At the r²SCAN+rVV10 level, CaGa2I8 [C2/m] shows a hole effective mass at 18° from the normal to the bc plane of 1.6 m_0, an effective hole mass along a direction tilted 18° from the c axis of 3.3 m_0 and a mh* along b of 4.2 m_0.

According to DFT (r2SCAN), Ca₃Mg₂Ag [Cmmm] has a wavelength of the reflectance dip of 520 nm and a reflectance at the dip of 53 %.